Sc at the Σ19 (116)[1-10] symmetric tilt grain boundary in bcc Mo (one solute atom per 0.61 nm²) was studied in PBEsol (remark: only its sign in r2SCAN was checked against measurements), where its Rice-Wang embrittlement energy per solute atom, signed negative for embrittlers and positive for cohesion enhancers, solute not redistributed after cleavage equals 0.44 eV. Within r2SCAN, Si at the fcc Cu Σ7(111) twist grain boundary (one segregated atom for every 1.16 nm² of boundary) (remark: only its sign was checked against measurements) is found to have a Rice-Wang strengthening energy per solute atom (positive = strengthening, negative = embrittling), solute in its most stable site on either fracture surface of -0.35 eV and a work of separation with solute minus that without, per area (solute at the most stable site of either fracture surface) of -0.05 J m⁻².